Computed values

| compound | symmetry | case | theory | remark | result |
|---|---|---|---|---|---|
| wurtzite GaN containing 16.7 at.% lanthanum relative to total cations | - | film orientation (0001), +1% biaxial strain, Ga₄₀La₈N₄₈ simulation cell, one quasi-random structure | r²SCAN+rVV10 | not checked against measurements | unit-cell parameter a 3.346 Å; c lattice parameter 5.293 Å |
| bare Mo(110) | - | reaction MoCl5 → MoCl4* + Cl* at a full inhibitor layer of pinacolborane (bound by HBpin → BC6H12O2* + ½ H2; 2.6 per nm²), 1.54 nm² cell | optB88-vdW//r²SCAN+rVV10 | not checked against measurements; an unconfirmed saddle | ETS relative to the separated reactants -0.34 eV |
| two-atom system of uncharged Sb and Hf in free space | - | lowest state found, head-on (180° c.m. scattering), c.m. energies | scalar-relativistic LDA | not checked against measurements; lacks spin-orbit coupling, which matters here | r_min at 1 eV 1.956 Å; r_min at 3 eV 1.892 Å; r_min at 10 eV 1.741 Å; r_min at 30 eV 1.521 Å; r_min at 100 eV 1.238 Å |
| a-SiO₂ (4.1 Si-CH₃/nm²) | - | C atom (in a molecule with no bond to the surface; bonded to 2 O and C) of intact adsorbed CF3COOH, adsorbed at a surface density of 0.69 × 10¹⁴ per cm² | PBEsol ΔSCF on r²SCAN+rVV10 geometries | not checked against measurements; one small patch, and a learned potential made the glass; less sure, as electrons probably drifted into a level that the hole pulls down | C 1s binding energy shift relative to C bonded to 2 O and C in gas-phase CF₃COOH -1.70 eV |
| phi-AgIn₂ | - | - | HSE06 | not checked against measurements | SF, summed over both spins 32.4 Å⁻²; average Fermi velocity 14.5 ×10⁵ m/s; g(EF), electronic density of states per atom at the Fermi level 0.338 states/(eV atom) |
| EtI adsorbed on β-Si3N4(0001) with 6.0 NH2 and 6.0 NH per nm² | - | molecular adsorption, coverage 0.67 nm⁻² | ωB97M-V//r²SCAN+rVV10 | not checked against measurements | Ead (negative values indicate attraction to the surface) -0.50 eV |
| gaseous NbO(OH)2 | - | name: dihydroxooxoniobium | binary-encounter-Bethe (BEB) theory on Hartree-Fock orbitals with an ωB97M-V threshold | not checked against measurements; Hartree-Fock's electronic state may differ from DFT's | peak total electron-impact ionisation cross-section 8.95 Å²; electron energy at which the ionization cross section peaks 92 eV |
| gas-phase dissociative ionization e⁻ + ZnEtI → ZnEt + I⁺ + 2 e⁻ | - | - | ωB97M-V//ωB97X-D3(BJ) | not checked against measurements | Eth (thermochemical, 0 K) 13.70 eV |
| a-InGaZnO₄ obtained at a quenching rate of 270 K ps⁻¹ | - | O atom (neighbours Ga at 1.80 Å (which has 4 O), In at 2.05 Å (5 O), In at 2.21 Å (5 O); 3.08 Å from the defect) at interstitial H (charge -1; as H on metal; nearest metals In at 1.8 Å, In at 2.8 Å, Zn at 3.1 Å, Ga at 3.1 Å and Zn at 3.3 Å) | HSE06 ΔSCF on r²SCAN geometries | not checked against measurements; a learned potential made the glass; usually not the lowest form at this charge; without the cell's charged background, about 0.2 eV higher per unit of positive charge | ΔBE(O 1s) relative to the O mean in the defect-free film -0.30 eV |
| polar orthorhombic HfO₂ (space group 29) with cation-site Mg at 3.12% and compensating O vacancies on 1.56% of the O sublattice | - | ε_biax = +2%, (001) film, one Hf₃₁MgO₆₃ SQS, monodomain, axes: 1 long, 3 along P (P = 0 in fluorite) | r2SCAN | not checked against measurements | C44 83 GPa; C55 58 GPa; C66 100 GPa |
| Σ7 (321)[-111] symmetric tilt grain boundary in L12 Al3Sc | - | - | RPBE | not checked against measurements | work of separation, W_sep 1.74 J m-2 |
| bare NiAl(110) | - | C atom (bonded to 3 H and Si; one of 3 alike) of intact adsorbed SiMe3F, coverage 1.08 per nm² | RPBE ΔSCF on r²SCAN+rVV10 geometries | its lab check passed, but had no case like this; the hole is probably overscreened in this small cell | binding energy of the C 1s photoemission line (zero at the Fermi level, calibrated using one measured line) 284.97 eV |
| a-InGaZnO (In:Ga:Zn = 1:3:6) | - | O atom (neighbours Zn at 1.91 Å (which has 3 O), Ga at 1.93 Å (4 O), Zn at 1.99 Å (4 O), Zn at 2.17 Å (4 O); 2.67 Å from the defect) at an O vacancy (charge 0; the missing O was bonded to 1 Ga and 3 Zn; nearest metals Zn at 1.5 Å, Ga at 1.5 Å, Zn at 2.0 Å, Zn at 2.3 Å and Zn at 3.4 Å), 1 eV broadening, energies calibrated against the measured ZnO peak | r²SCAN with half a core hole | such values missed their lab check; a learned potential made the glass | X-ray absorption peak energy Ep (O K edge, 5th of 5 peaks) 541.1 eV |
| the product complex of the gas-phase ligand exchange Al(C2H5)3 + Al(CH3)3 → Al(C2H5)2(CH3) + Al(C2H5)(CH3)2 | - | singlet | ωB97X-D3(BJ) | - | Al-C distance (shorter bond that the reaction breaks) 2.12 Å; Al-C Mayer bond order (shorter bond that the reaction breaks) 0.60; Al-C distance (longer bond that the reaction breaks) 3.67 Å; Al-C Mayer bond order (longer bond that the reaction breaks) 0.00; Al–C distance for the shorter bond formed in the reaction 1.96 Å; aluminum–carbon Mayer bond order for the shorter bond formed during the reaction 1.09 |
| Si₂H₆ on O-capped TiN(111), one full O layer on the next layer's N sites | - | molecular adsorption, coverage 1.08 nm⁻² | r²SCAN+rVV10 | an idealized termination; at best metastable, as a reacted form is lower in r2SCAN+rVV10 | closest-contact distance between adsorbate Si and surface Ti atoms not bonded to each other 4.20 Å; largest adsorption-induced change in Si-Si bond length 0.012 Å; largest change in d(Si–H) from the free to the adsorbed molecule 0.001 Å |
| beta-BW | - | lattice parameters ordered b > a > c | RPBE + Boltzmann transport with electron-phonon scattering | the same calculation in r2SCAN missed its lab check | ρph along the a axis at 295 K 18.2 uOhm cm; ρph along the b axis at 295 K 13.9 uOhm cm; ρph along the c axis at 295 K 12.9 uOhm cm; phonon-limited resistivity 3/Tr(σ) at 295 K 14.7 uOhm cm; electron mean free path λ at 295 K, from the ρλ product and the phonon-limited resistivity 4.91 nm |
| LiTaO3 | R3c | LiNbO3-type structure, in uniaxial strain normal to (0001), lateral lattice held | r2SCAN | - | ΔV/V0 at 1.2% tensile strain 1.2 %; ΔV/V0 at 3% tensile strain 3.0 %; ΔV/V0 at 6% tensile strain 6.0 %; ΔV/V0 at 9% tensile strain 9.0 % |
| Pt-for-N substitution in a suspended h-BN monolayer | - | - | rev-vdW-DF2 | depends on the cell's size; a lower bound, as the guest's own compounds aren't counted; not checked against measurements | E_f (q = 0, B-rich, μ_Pt = μ(fcc Pt)) 3.80 eV; E_f (q = 0, N-rich, μ_Pt = μ(fcc Pt)) 6.35 eV |
| reaction Si(NH₃)(g) + e⁻ → Si⁺(g) + NH₃(g) + 2e⁻ | - | - | PBE0-D3(BJ)//ωB97X-D3(BJ) | not checked against measurements | Eth (thermochemical, 0 K) 9.28 eV |
| Zn(C₂H₅)(hexafluoroacetylacetonate) adsorbed on Ru(0001) | - | hfac: hexafluoroacetylacetonate | rev-vdW-DF2 | - | shortest interfacial Zn–Ru bond, adsorbate Zn to surface Ru 2.71 Å; shortest interfacial O–Ru bond, adsorbate O to surface Ru 2.08 Å; shortest interfacial C–Ru bond, adsorbate C to surface Ru 2.18 Å; adsorbate Zn–C bond length 1.98 Å; largest C-C bond length inside the adsorbate 1.53 Å; r_max(Zn–O), adsorbate-internal bonds 2.14 Å |
| hydrogenated amorphous silicon-carbon alloy (a-SiC:H) with 42 at.% H (model composition Si₄₀C₄₄H₆₀) | - | reaction Si-Si + HCl → Si-Cl + H-Si of one molecule with one Si-Si bond, one bond selected for low TS energy, r = 2.28 Å, CN(attacked Si) = 2 C + 2 Si, CN(leaving Si) = 3 C + 1 Si, angles to the bond at the leaving atom 103°, 112° and 117° | r²SCAN+rVV10 | the glass is a bond-switching model | ΔZPE of the pre-reaction complex (vs. free molecule + bare glass) 0.05 eV |
| gas-phase dissociative electron attachment e⁻ + Ru(acac)(CO)2 → Ru(acac)(CO)⁻ + CO | - | acac: acetylacetonato | ωB97M-V//ωB97X-D3(BJ) | not checked against measurements; a ground state's spin is unsure | Eth (thermochemical, 0 K) 1.00 eV |
| gas-phase dissociative electron attachment e⁻ + GeF4(NHMe2) → GeF4⁻ + HNMe2 | - | - | ωB97M-V//ωB97X-D3(BJ) | not checked against measurements | Eth (thermochemical, 0 K) -0.51 eV |
| gas-phase NbCl₃ fragmenting into NbCl₂ and atomic chlorine | - | - | CCSD(T)//ωB97X-D3(BJ) | not checked against measurements | bond dissociation energy at 0 K 4.25 eV |
| monoclinic Co₂Ga₇Mg₃ | C2/c, monoclinic | r²SCAN geometry, a < c < b setting | HSE06 + Boltzmann transport with a constant mean free path | the same calculation in r2SCAN missed its lab check; so anisotropic that a polycrystal's value can lie far from the mean | ordinary Hall coefficient R0 in the weak-field limit at 295 K, averaged over directions (negative for electron-like carriers) 2.92 ×10⁻¹⁰ m³/C |
| reaction Al(EtCp)(CH3)* → Al(EtCp)* + CH3* on Al/Ir-terminated IrAl(110) | - | - | rev-vdW-DF2 | this method puts whole depositions too far uphill | reaction energy relative to isolated adsorbed species, without coadsorbate interactions 0.39 eV |
| the aqueous reaction H2O2 + SiH(OH)(AsH2)(SiH3) → H2O + Si(OH)2(AsH2)(SiH3) | - | undissociated molecules at 1 mol/L in pure water, no explicit solvent | ωB97M-V/SMD//B3LYP-D4 | checked against only a few measurements | free-energy change ΔG from reactants to products at 25 °C -436.1 kJ mol⁻¹; ΔE_elec of reaction -453.3 kJ mol⁻¹ |
| sapphire (Al₂O₃) | - | Er-on-Al substitution, charge state 0, 1×10²⁰ defects per cm³ | r²SCAN + T-matrix and Boltzmann transport | this method missed its lab check | average inverse relaxation time for phonon-defect scattering at 2 THz 5.6 ns⁻¹; average inverse relaxation time for phonon-defect scattering at 3 THz 330 ns⁻¹; average inverse relaxation time for phonon-defect scattering at 4 THz 370 ns⁻¹; average inverse relaxation time for phonon-defect scattering at 6 THz 90 ns⁻¹; average inverse relaxation time for phonon-defect scattering at 8 THz 110 ns⁻¹; average inverse relaxation time for phonon-defect scattering at 12 THz 160 ns⁻¹ |
| amorphous In-Ga mixed oxide with a molar In-to-Ga ratio of 1:1 | - | In atom (neighbours O at 2.05, 2.07, 2.08, 2.21 and 2.23 Å; nearest metal In at 2.94 Å; 4.87 Å from the defect) at an O vacancy holding two H (charge +1; as H2; the missing O was bonded to 1 In and 2 Ga; nearest metals Ga at 1.8 Å, In at 2.1 Å, Ga at 3.0 Å, Ga at 3.0 Å and Ga at 3.2 Å) | HSE06 on r²SCAN geometries | a learned potential made the glass; it may ionize in a larger cell; this form is never the stable one in HSE06 | s-channel spin population in the atom's projector augmented-wave sphere 0.005 electrons; p contribution to the atom's net spin in its projector augmented-wave (PAW) sphere 0.002 electrons; d-orbital spin population in the atom's PAW sphere 0.001 electrons |
| amorphous SiO₂ containing one OH for every six silicon atoms (simulated as Si₃₆O₇₅H₆) | - | one Xe atom, site of lowest insertion energy in one supercell, nearest atom of the unperturbed glass 3.43 Å from its center, tightest contact Xe–O 3.50 Å | PBE0-D3(BJ) on r²SCAN+rVV10 geometries | not checked against measurements; the glass is a bond-switching model | incorporation energy E_inc (free-gas reference, negative means bound) -0.46 eV |
| initially bare Cu(110), after adsorbing 22.3 F per nm² | - | removal of one surface atom as CuF2(g), 0.72 nm² cell | r²SCAN+rVV10 | not checked against measurements; a rebuilt layer, which a real surface needn't reach; an upper bound | energy cost of removal at the easiest site found, with any ligands abstracted from the surface 2.96 eV |
| HfN | Fm-3m | H migration by the interstitial mechanism, no tunneling | r²SCAN+rVV10 + harmonic transition-state theory on rescaled r²SCAN geometries and vibrations | not checked against measurements | base-10 logarithm of the diffusivity D (m²/s) at 100 °C -26.0; base-10 logarithm of the diffusivity D (m²/s) at 400 °C -17.0; base-10 logarithm of the diffusivity D (m²/s) at 800 °C -12.8; Arrhenius activation energy Ea of diffusion at 400 °C 1.50 eV; log₁₀ of the diffusivity prefactor in m²/s at 400 °C -5.8 |